First-principles data

r2SCAN+rVV10//rev-vdW-DF2 run on the reaction Ta(CH2)* → Ta* + CH2* on N-terminated ε-TaN(10-11) (remark: this method puts whole depositions too far uphill) finished: ΔE of reaction with adsorbates at infinite separation = 0.48 eV
PBE0-D3(BJ)/SMD//B3LYP-D4 with no outer waters run on aqueous conversion of [TiO(C2H4NO2)2(OH)]⁻ (distorted octahedral, singlet, ligand bound by 2 amine N and 2 carboxyl O) to [Ti(C2H4NO2)2(OH)3]⁻ (octahedral, singlet, ligand bound by 2 amine N and 1 carboxyl O), balanced by liquid water; ligand, in any protonation state: glycinate (remark: not checked against measurements) finished: standard free energy change ΔG° at 25 °C = 23.2 kJ mol⁻¹